RPBE ΔSCF on r2SCAN+rVV10 geometries predicts that a surface Co atom (bonded to 9 Co, and to B of the adsorbate; level with the adsorbate-free surface's top heavy atom) beside the adsorbed product of the step B2H6 → H* + B2H5* (B2H6 dissociates at its B-H bond) on clean Co(0001) surface (θ = 1.19 nm⁻²) (remark: its lab check passed, but had no case like this; its calibration, in a metal, may not carry over; the product may have lower forms; about the mean of a spin-split line) has a Co 2p3/2 core-level binding energy relative to E_F (calibrated against one experimental peak) of 778.20 eV.